According to r2SCAN+rVV10, Mo(110) on IrO2(100) (rutile structure) has an interfacial spacing d of 1.38 Å.